DFT results

r2SCAN+rVV10 predicts that WTaTe₄ in Pmn2₁ has a mean interband ε2 from 800 to 2500 nm of 16. r2SCAN+U predicts that IrMn₂Sr₃O₉ in P-3m1 has a mean interband ε2 from 800 to 2500 nm of 5.7. r2SCAN meta-GGA predicts that Al₃CuY₄ in P4/mmm has a mean interband ε2 from 800 to 2500 nm of 27. r2SCAN meta-GGA predicts that Ni₃YAs₂ in P-3m1 has a mean interband ε2 from 800 to 2500 nm of 24. r2SCAN meta-GGA predicts that Ti2NiB2 in Cmmm has a mean interband ε2 from 800 to 2500 nm of 24. r2SCAN meta-GGA predicts that Zn₅Hf₄Sc in P4/mmm has a mean interband ε2 from 800 to 2500 nm of 26. r2SCAN meta-GGA gives ZnPd₈Si₂ in C2/m a mean interband ε2 from 800 to 2500 nm of 33. r2SCAN meta-GGA gives Pd8Al2Ge in C2/m a mean interband ε2 from 800 to 2500 nm of 37.